Calculated properties

Compound & Symmetry & System & Theory & Remark & Result & experimental value \\
\hline
NiPtAl$_{2}$ & Fm-3m & - & PBEsol & without LO-TO splitting & highest optical phonon frequency at Γ 320 cm-1 & - \\
Ti$_{2}$WAl$_{3}$ & P2/m & - & MACE-MPA-0 (machine-learned potential) & - & atomic volume 15.7 Å³/atom & - \\
VNi$_{2}$Si$_{2}$ & I4/mmm & - & MACE-MPA-0 (machine-learned potential) & - & E$_{form}$ -0.41 eV atom⁻¹ & - \\
B3 magnesium telluride & - & under biaxial strain of +1.6% in the (001) plane, other dimensions fixed & PBEsol & without LO-TO splitting & highest optical phonon frequency at Γ 228 cm-1 & unstrained MgTe (phase not stated): zone-centre TO phonon = 235 cm⁻¹ (300 K, Raman spectroscopy) \\